Calculated properties

N-doped amorphous Ga-Zn-O (one N_O, Ga:Zn = 1:1), charge +1, as N bonded to an O, with O bonded to Zn at 1.97 Å, Zn at 2.09 Å, and N bonded to Zn at 1.86 Å, Ga at 1.92 Å, Zn at 1.97 Å; DFT (r2SCAN) (remark: a learned potential made the glass); O-N bond length 1.515 Å; harmonic wavenumber of the highest localised defect vibration (host immobilised) 791 1/cm; net charge on that O (Bader partitioning) -0.84 e; net charge on that N (Bader partitioning) -0.89 e
indium gallium zinc oxide in R3m, Sc at the Zn position (Sc_Zn), ordered host, 1×10²⁰ defects per cm³ in charge state +1, excluding free-carrier scattering; PBEsol (partly with r2SCAN force constants) + T-matrix and Boltzmann transport (remark: the same calculation in r2SCAN missed its lab check on dopants that give free carriers; the defect's scattering is probably a little low; the real, disordered material conducts heat much less well); average rate of phonon scattering by defects at 0.5 THz from bond-stiffness changes alone 0.0029 ns⁻¹; average rate of phonon scattering by defects at 1 THz from bond-stiffness changes alone 0.039 ns⁻¹; average rate of phonon scattering by defects at 1.5 THz from bond-stiffness changes alone 0.23 ns⁻¹; average rate of phonon scattering by defects at 2 THz from bond-stiffness changes alone 0.97 ns⁻¹; average rate of phonon scattering by defects at 3 THz from bond-stiffness changes alone 13 ns⁻¹; average rate of phonon scattering by defects at 4 THz from bond-stiffness changes alone 12 ns⁻¹
amorphous SiO2 with 4.1 OH per nm², band of the C-H stretch of CH2 bonded to C and N (the higher in wavenumber of 2 such; one mode per cell) at the reacting site before the step O-H* + O-Hf(NEtMe)3* → (O)2Hf(NEtMe)2* + HNEtMe (earlier: Hf(NEtMe)4 binds at O-H and loses NEtMe as HNEtMe), 1.5 nm² cell; rev-vdW-DF2 (remark: such values missed their lab check in r2SCAN+rVV10; one small patch, and a learned potential made the glass); harmonic wavenumber 2921 1/cm
beta-silicon nitride in P63/m, Ge at the Si position adjacent to a vacancy on the N sublattice (Ge_Si–V_N), charge 0, spin 1/2, on the N site with 3 Si at a mean 1.73 Å, about Cs symmetry, nucleus: N with 2 Si at 1.72 Å and 1 Ge at 1.95 Å, 3.02 Å from the atom with the most spin; PBEsol on HSE06 geometries; isotropic hyperfine parameter A_iso of ¹⁴N 17.6 MHz; axial part b of the ¹⁴N hyperfine interaction (A∥ = a_iso + 2b) 1.86 MHz; C_Q(¹⁴N) -2.66 MHz; Voronoi spin population of the atom 0.042 electrons
HfNCl_ad → HfN_ad + Cl_ad on the (100) facet of HfN terminated by both Hf and N; RPBE//rev-vdW-DF2 (remark: this method puts whole depositions too far uphill; the program warned about an electronic state); ΔE_r (each adsorbed species calculated separately) 0.26 eV
SiCl2OH on the Mo/Si-terminated (110) surface of tetragonal MoSi2; rev-vdW-DF2 (remark: some starts fell apart, so it may be short-lived); sum of net atomic Bader charges over the adsorbate -0.63 e; ΔΦ_ads at an area of 1.25 nm² per adsorbate 0.09 eV; highest-frequency harmonic mode of the adsorbate 3696 1/cm
hydroxylated m-ZrO2(-111) slab with 4.5 bridge-bonded OH per nm² of surface, surface O atom (bonded to H and Zr; accepting an H bond from O; 0.8 Å above the adsorbate-free surface's top heavy atom) beside intact adsorbed EtOH, surface coverage 0.75 nm⁻²; PBEsol ΔSCF on r2SCAN+rVV10 geometries (remark: its lab check passed, but had no case like this; a bond of the surface opens); O 1s binding energy (referenced to the vacuum level of the adsorbate-free surface, calibrated to one measured line) 535.89 eV; O 1s core-level shift with respect to the substrate line 1.06 eV
bare alpha-Al2O3 (0001), surface O atom (bonded to 3 Al, and to Al of the adsorbate; level with the adsorbate-free surface's top heavy atom; one of 3 alike) beside reacted AlEt3 (split into C2H5Al (on O) and 2 × C2H5 (on Al)), surface coverage 0.73 nm⁻²; HSE06 ΔSCF on r2SCAN+rVV10 geometries (remark: its lab check passed, but had no case like this; other products may be lower); O 1s binding energy (referenced to the vacuum level of the adsorbate-free surface, calibrated to one measured line) 535.96 eV; O 1s core-level shift with respect to the substrate line 0.72 eV
4H-SiC in P63mc, O on C's site next to Ti on Si's site, 4H polytype, charge 0, Cs symmetry; DFT (r2SCAN) (remark: the ground state's spin is unsure); average distance between the defect O atom and 2 neighboring Si atoms 1.694 Å; total spin magnetic moment 0 μB
atomic F adsorbed on hydroxylated monoclinic HfO2(-111), with 2.3 terminal OH, 2.3 bridging OH and 2.3 H2O per nm², coverage of 0.76 nm⁻²; r2SCAN+rVV10 (remark: not checked against measurements); ΔE_ads (negative means binding) -2.77 eV; E_ads (vs. ½ F2) -1.90 eV
the aqueous equilibrium [VO2(H3PO4)(H2O)3]⁺ ⇌ [VO2(H2PO4)(H2O)3] + H⁺, ligand, in any protonation state: phosphate; PBE0-D3(BJ)/SMD//B3LYP-D4 with no outer waters and a literature proton hydration energy (remark: the same calculation in ωB97M-V/SMD missed its lab check; the method's mean absolute error on like measurements is 4.1 log units); pKa (25 °C) -3.4
splitting of cyclo[CH(O)CH2CH2CHCHCH2CH2CH] into cycloocta-1,5-diene and atomic oxygen on ruthenium (0001) (all species adsorbed), cod: 1,5-cyclooctadiene; RPBE//rev-vdW-DF2 (remark: not checked against measurements); ΔE_r (each adsorbed species calculated separately) -0.89 eV
the aqueous cleavage of the Si-N bond of Si(NH2)3-NHCH3 (a cluster model of SiCN) by HF2⁻, 3 further explicit waters, etchant at 1 mol/L, associative path; B3LYP-D4/C-PCM (remark: this method missed its lab check; ωB97M-V's Si-N barriers are far below those from measured etch rates); free energy rise between the two structures that determine the ωB97M-V barrier (25 °C) 27.4 kJ/mol
surface-bound SiCl3I on IrSi (011) in the b < a < c axis setting, Si-terminated; rev-vdW-DF2 (remark: this method missed its lab check on binding energies); ΔG of adsorption at 200 °C and a pressure of 10 Pa, harmonic adsorbate model 0.64 eV; ΔG of adsorption at 300 °C and a pressure of 10 Pa, harmonic adsorbate model 0.89 eV; ΔG of adsorption at 400 °C and a pressure of 10 Pa, harmonic adsorbate model 1.14 eV
Si(100)-2×1 with the dangling bond of every dimer atom saturated by one I, etch step (*Si)2(*SiI)SiI + I2(g) → (*Si)(*SiI)SiI2 + *SiI (I2 breaking the Si-Si back bond), cell area 1.18 nm²; r2SCAN+rVV10 (remark: a ligand bridges two atoms, which the equation doesn't show; includes the strain of a crowded layer); zero-point term in the energy of reaction, referenced to the separated reactants 0.01 eV
exchange reaction SnCl4(g) + Al(CH3)3(g) → Sn(CH3)Cl3(g) + Al(CH3)2Cl(g); ωB97M-V//ωB97X-D3(BJ); Eckart-barrier tunneling enhancement factor at the highest saddle point at 100 °C 1; Eckart-barrier tunneling enhancement factor at the highest saddle point at 200 °C 1; Eckart-barrier tunneling enhancement factor at the highest saddle point at 300 °C 1; Eckart-barrier tunneling enhancement factor at the highest saddle point at 400 °C 1
the gas-phase dissociative ionization e⁻ + ZrCp(NH2)2 → ZrCp(NH2) + NH2⁺ + 2 e⁻; B2GP-PLYP-D3(BJ)//ωB97X-D3(BJ) (remark: not checked against measurements); thermochemical threshold at 0 K 15.44 eV
polar orthorhombic Hf0.5Zr0.5O2 (space group 29) with cation-site Mg at 3.12% and compensating O vacancies on 1.56% of the O sublattice, -2% biaxially strained (001) film, disorder represented by a single Zr16Hf15MgO63 SQS, concerted polarization flip, polar and spacer layers exchanging roles; DFT-LDA (remark: not checked against measurements); energy barrier for polarization reversal 55.4 meV per formula unit; E_reversed − E_initial (dopants fixed in place) 26.7 meV per formula unit; P_s along c (ΔP/2) 57.4 μC/cm2
Al(CH3)3 adsorbed on Mo(110) precovered with 7.1 CH3 per nm², 1.12 nm² cell; RPBE//rev-vdW-DF2 (remark: the same calculation in rev-vdW-DF2 missed its lab check on clean surfaces; an adsorbed state may be short-lived; it binds differently on the clean surface); change in adsorption energy relative to the clean surface (positive = weaker binding) 0.83 eV
bixbyite indium(III) oxide in Ia-3, Mn at the In position (Mn_In), charge 0, spin 2, on the In site with 6 O at a mean 2.19 Å, about C2 symmetry, nucleus: In with 6 O at 2.16 to 2.24 Å, 3.75 Å from the atom with the most spin, mean of 2 alike; hybrid DFT (HSE06) (remark: the isotropic part lacks core polarization); isotropic hyperfine coupling constant a_iso for ¹¹⁵In 10.5 MHz; b(¹¹⁵In) (A∥ = a + 2b) 0.52 MHz
HCl adsorbed on the Si-terminated CoSi2(111) surface; rev-vdW-DF2 (remark: this method missed its lab check); binding energy to the surface (negative if bound) -0.22 eV
a-InGaZnO (In:Ga:Zn = 2:1:1), In atom (bonded to 5 O at 2.08 to 2.19 Å) (the higher in coupling of 2 such), no defects, quench #1; HSE06 on r2SCAN geometries (remark: such values missed their lab check, which had only other elements; a learned potential made the glass); ¹¹⁵In NQCC (C_Q) -151 MHz
Ni/Si-terminated NiSi(111) with adsorbed cyclo-CH(SiCl)CHCHCHCH; RPBE//rev-vdW-DF2 (remark: the same calculation in rev-vdW-DF2 missed its lab check); energy of formation from HCl(g), SiH4(g), CH4(g) and H2(g) 5.42 eV
gaseous MoOClBr⁺, doublet, cation of: bromochlorooxomolybdenum; ωB97X-D3(BJ); Mo–O interatomic distance 1.617 Å; Mo–Cl interatomic distance 2.169 Å; Mo–Br interatomic distance 2.303 Å; Br-Mo-Cl bond angle 114 degrees; Br-Mo-O bond angle 111 degrees; Cl-Mo-O bond angle 111 degrees